Computed values

DFT (PBEsol) run on RuPtNi2Ge4 (Pm, No. 6), +1.2% biaxial strain in the (001) plane finished: density of states within about 0.2 eV of the Fermi level = 0.312 states/eV per atom, energy relative to the unstrained cell = 3.047 meV/atom, mean in-plane stress, positive in tension = 2.802 GPa
DFT (PBE) run on fcc iridium (Fm-3m, No. 225) finished: density of states within about 0.2 eV of the Fermi level = 0.936 states/eV per atom, mean Fermi velocity = 7.765 10⁵ m/s, shear modulus (Hill average) = 222.2 GPa, Young's modulus (Hill average) = 550.3 GPa, elastic constant C11 = 591.5 GPa, elastic constant C12 = 230.3 GPa [experiment: shear modulus = 214 GPa, Young's modulus = 515 GPa (fcc), C11 = 590 GPa (fcc), C12 = 242 GPa (fcc, 298 K)]